Calculated properties

HSE06 run on HgZn3S3Te (P3m1) finished: V/N = 23.6 Å³ per atom
PET-MAD-S 1.6+D3(BJ) (machine-learned potential) run on In2Po5 (C2/m, monoclinic) finished: V/N = 36.3 Å³ per atom
r²SCAN run on Sc3Ru2Ir (P4/mmm, tetragonal) finished: N(E) within ~0.4 eV of E_F = 0.628 states/eV per atom
RPA@r2SCAN run on WAlGe (I4mm, tetragonal) finished: energy of mixing ΔE_mix (reference states: WGe2 and WAl2, both in space group I4/mmm) = -102.4 meV per atom